Task: estimate the LDA result for rock-salt AlN with 6.25% of the cations replaced by Ca and 2.08% of the N atoms removed for charge neutrality (zero pressure, one Al45Ca3N47 SQS) (remark: the same calculation in r2SCAN+rVV10 missed its lab check).
Answer: energy relative to the wurtzite phase 180.1 meV per formula unit

Q: What does r2SCAN give for Mn at the In position (Mn_In) in ordered In0.25Al0.75P in #215 (ordered alloy)?
A: The distance from the Mn atom to its nearest neighbour, P (charge +1) is 2.34 Å, the displacement of the Mn atom from the lattice site (charge +1) is 0.03 Å, the distance from the Mn atom to its nearest neighbour, P (charge 0) is 2.38 Å, the displacement of the Mn atom from the lattice site (charge 0) is 0.01 Å, the distance from the Mn atom to its nearest neighbour, P (charge -1) is 2.43 Å and the displacement of the Mn atom from the lattice site (charge -1) is 0.00 Å.

Q: What does harmonic transition-state theory on RPBE//rev-vdW-DF2 give for the reaction AlCl4* → AlCl3* + Cl* on Al-terminated D023-ZrAl3(110) (remark: no saddle was found on the path)?
A: The log10 of the forward rate constant in s⁻¹ (200 °C) is 13.0, the log10 of the forward rate constant in s⁻¹ (300 °C) is 13.1, the log10 of the forward rate constant in s⁻¹ (400 °C) is 13.1 and the log10 of the backward rate constant in s⁻¹ (300 °C, per site at unit coverages) is 7.7.

Task: estimate the HSE06 on r²SCAN geometries result for a Ga atom (with a share of the trapped electrons; neighbours O at 1.78, 1.96 and 2.01 Å; nearest metal Ga at 2.38 Å; 3.2 Å from the defect) at interstitial H (charge -1; as a hydroxyl; nearest metals Ga at 2.4 Å, Ga at 2.5 Å, Ga at 2.9 Å, Ga at 3.0 Å and Ga at 3.2 Å) in amorphous Ga-Zn-O with Ga:Zn = 5:1 (remark: such values missed their lab check; a learned potential made the glass; metals trap two of the electrons; includes a lasting rearrangement of the glass).
Answer: quadrupole coupling C_Q of ⁷¹Ga -42.9 MHz and field-gradient asymmetry η 0.30